Computed values

When the point defect Ge_Ga (site 3 of 3) in InGa4Al3P8 [Pm] (1 out of 8) is calculated with HSE06, the calculated widest DOS gap near the Fermi level EF is 1.718 eV and the calculated ε(lowest unoccupied) − ε(highest occupied) is 0.000 eV.